Task: estimate the r2SCAN (Freysoldt) result for polar-phase HfO$_{2}$ containing an isolated tin atom at chemical potential Δμ(O) = −3 eV (remark: Fermi level 2 eV below the conduction edge).
Answer: formation energy 0.503 eV